{"compound": "N2H4 on acac-precovered Ru(0001) (2.5 acac/nm²)", "system": "1.59 nm² cell, acac: acetylacetonate", "method": "rev-vdW-DF2", "remark": "this method missed its lab check on clean surfaces; the clean surface's cell may differ in width", "change in adsorption energy from the clean surface (positive if weaker) [eV]": -0.54}
{"compound": "CH3OH adsorbed on (110)-oriented molybdenum after prior adsorption of 2.3 C₅H₅ groups per nm²", "system": "periodic surface cell of 1.75 square nanometres", "method": "rev-vdW-DF2", "remark": "this method missed its lab check on clean surfaces; the clean surface's cell may differ in width", "change in adsorption energy from the clean surface (positive if weaker) [eV]": 0.10}